1. amorphous GaZnO_x (Ga/Zn = 1/1), Ga atom (neighbours O at 1.83, 1.84, 1.88 and 1.95 Å; nearest metal Zn at 3.08 Å; 2.71 Å from the defect) at an O vacancy (charge +2; the missing O was bonded to 2 Ga and 1 Zn; nearest metals Ga at 1.9 Å, Zn at 2.0 Å, Ga at 2.7 Å, Ga at 3.3 Å and Zn at 3.4 Å): LAK ΔSCF on r2SCAN geometries (remark: not checked against measurements; a learned potential made the glass; without the cell's charged background, about 0.2 eV higher per unit of positive charge) core-electron binding energy shift ΔCEBE of Ga 2p from the Ga mean in the defect-free film 0.71 eV
2. Ru (P6$_{3}$/mmc), ordered alloy with Si substituting for 1 of 16 Ru atoms, neutral Ru15Si cell of symmetry P-6m2, in tension along [0001], other stresses relaxed: RPBE true stress at 1% tensile strain 4.46 GPa, true stress at 2.5% tensile strain 10.7 GPa, true stress at 5% tensile strain 19.6 GPa, true stress at 7.5% tensile strain 26.8 GPa, true stress at 8.8% tensile strain 29.6 GPa, true stress at 10% tensile strain 31.8 GPa